Simulation summary

Compound & Space group & Functional & Result \\
\hline
Ca3Ag2Sn2Sb4 & P-3m1 & rev-vdW-DF2 & volume 29.1 Å³/atom \\
trigonal ZrTaSe4 & P-3m1, no. 164 & r2SCAN & density of states within about 0.2 eV of the Fermi level 0.416 states/eV per atom \\